Calculated properties

The etch step COF2(g) → COF (on 1 Mg and 1 O) + F (on 2 Mg), with the surface's Mg-O parted (COF2 breaking its C-F bond) on bare MgO(100) (1.41 nm² cell) was studied in RPBE//r2SCAN+rVV10 (remark: not checked against measurements; the product is barely a minimum), where its product energy minus the sum of the isolated reactant energies equals -0.21 eV.
the reaction HCOOH* → HCOO* + H* on Rh(211) precovered with 1.7 (Cp) per nm² (1.78 nm² cell) was studied in rev-vdW-DF2 (remark: not checked against measurements; the search may have missed a lower arrangement of the layer), where its energy change of the surface reaction, each species adsorbed on its own equals -0.94 eV.